At the r2SCAN+D3(BJ) level, Pb substituting for Tl in SrTl2O2 in R-3m (1 in 14) shows a lattice constant a of 3.594 Å, a mean distance from the doped site to its 3 nearest neighbours of 2.303 Å and a change in volume per atom of -0.143 %.